Calculated properties

| Crystal | Space group | Case | measured | Functional | Remark | Result |
|---|---|---|---|---|---|---|
| RuNbO4 | Cmmm, No. 65 | - | - | PBEsol | - | length of lattice vector a 6.490 Å; lattice parameter b 6.590 Å; unit-cell parameter c 3.083 Å; theoretical density 6.498 g/cc; mean NN distance 1.994 Å; minimum first-shell distance around Ru 1.988 Å |
| Sr3Ru2O5Br2 | I4/mmm | - | - | PBEsol | - | length of lattice vector a 3.963 Å; unit-cell parameter c 25.61 Å; theoretical density 5.819 g/cc; mean NN distance 2.333 Å; minimum first-shell distance around Sr 2.525 Å; longest Sr bond length in the first coordination shell 2.950 Å |
| Sn7Ge3Si2 | P3m1 | - | - | PBE | - | length of lattice vector a 4.403 Å; unit-cell parameter c 21.68 Å; theoretical density 5.043 g/cc; mean NN distance 2.630 Å |
| MgZnSSe | Pmm2, No. 25 | - | - | PBE | - | length of lattice vector a 4.022 Å; lattice parameter b 4.056 Å; unit-cell parameter c 5.731 Å; theoretical density 3.565 g/cc; mean NN distance 2.436 Å |
| Nb2O3Se | P3m1, No. 156 | -3% (0001) biaxial strain | - | PBE+D3(BJ) | - | length of lattice vector a 2.973 Å; unit-cell parameter c 10.59 Å; theoretical density 6.410 g/cc; mean NN distance 2.150 Å; minimum first-shell distance around O 2.034 Å; longest O bond length in the first coordination shell 2.369 Å |
| In3Ga2Al3N8 | Pm, No. 6 | - | - | r2SCAN | - | length of lattice vector a 5.761 Å; lattice parameter b 3.271 Å; unit-cell parameter c 10.59 Å; theoretical density 5.633 g/cc; mean NN distance 1.940 Å; angle between the a and c axes of the conventional cell 90.07 degrees |
| wurtzite zinc selenide | - | - | a = 4.01, c = 6.54 Å (wurtzite), density 5.28 g/cm³ (wurtzite) | PBEsol | - | length of lattice vector a 3.979 Å; unit-cell parameter c 6.540 Å; theoretical density 5.345 g/cc; mean NN distance 2.441 Å |
| AgInCr2O8 | I-4, No. 82 | +0.8% (001) biaxial strain | - | PBE | doubtful | length of lattice vector a 4.999 Å; unit-cell parameter c 11.50 Å; theoretical density 5.254 g/cc; mean NN distance 1.794 Å; minimum first-shell distance around Ag 2.448 Å; longest Ag bond length in the first coordination shell 2.498 Å |